Calculated properties

HSE06 run on hexagonal CdSe, Cr interstitial finished: nearest-neighbor Cr-Se distance (charge state +2) = 2.71 Å, nearest-neighbor Cr-Se distance (charge state +1) = 2.83 Å
r2SCAN+rVV10 run on As₂Se₃ (C2/m), Cr substituting for As, 4i site, CN = 6 (Se), mean d = 2.68 Å finished: nearest-neighbor Cr-Se distance (charge state 0) = 2.53 Å, Cr off-site displacement, q = 0 = 0.13 Å